Calculated properties

At the HSE06 level, the (100) face of tetragonal Rh3Ir [I4/mmm] (3.8 Å thick) shows a computed band-gap energy of 0.00 eV.
At the HSE06 level, the (110) face of cubic SnPdScLi [F-43m] (11.4 Å thick) shows a computed band-gap energy of 0.00 eV.
At the PBEsol level, tetragonal ZnHgCdMgS4 [I-4] shows a computed band-gap energy of 1.26 eV.
At the AM05 level, monoclinic Cd2Ge2PAs3 [C2] (remark: doubtful: so small a gap may close between the k-points) shows a computed band-gap energy of 0.03 eV.
At the GAM level, the (110) face of tetragonal Ni3Co2Fe3 [P4mm] (8.6 Å thick) shows a computed band-gap energy of 0.00 eV.
At the HISS level, a (001) film of MoTa3 (around 11 Å thick, {332} surface in the parent cubic setting) shows a computed band-gap energy of 0.00 eV.
At the PBEsol level, the (11-20) face of rhombohedral Zn2Zr3La2 [R3m] (10.2 Å thick) shows a computed band-gap energy of 0.00 eV.
At the HSE06 level, monoclinic ScGa3Y2N6 [C2] shows a computed band-gap energy of 2.64 eV.